| Crystal | Symmetry | Case | Theory | Remark | Result |
|---|---|---|---|---|---|
| Ba₂SrBr₆ | P-62m | - | PET-MAD-S 1.6 (machine-learned potential) | - | shear modulus (Hill average) 14.23 GPa; Young's modulus (Hill average) 37.13 GPa; elastic constant C11 51.67 GPa; elastic constant C12 26.12 GPa; elastic constant C13 22.37 GPa; elastic constant C33 42.32 GPa |
| Ba₅P₄ | Cmce | (001) plane strained biaxially by +3% | PBEsol | doubtful | mean electronic relative permittivity 9.919; long-wavelength refractive index (mean over directions) 3.150 |